First-principles data

PBE against the same structure run on Th2N2Te [P-3m1], compare: structure finished: PBE energy above the lower-lying structure in the trial's report = 75 meV/atom
PBE against the same structure run on β-PdBi₂, compare: structure finished: PBE energy above the lower-lying structure in the trial's report = 51 meV/atom